We ran r2SCAN ΔSCF on r2SCAN+rVV10 geometries on an F atom (bonded to Hf of the surface; accepting an H bond from O) of reacted NF3 (split into FNO (with O from the slab, with no bond to the surface) and 2 × F (on Hf)) on ($\bar{1}$11) face of monoclinic-phase HfO$_{2}$ hydroxylated to 2.3 terminal and 2.3 bridging OH nm⁻² with 2.3 coadsorbed H$_{2}$O nm⁻² (coverage 0.76 per nm²) (remark: its lab check passed, but had no case like this; other products may be lower) and found that its F 1s binding energy (referenced to the vacuum level of the adsorbate-free surface, calibrated to one measured line) is 689.10 eV.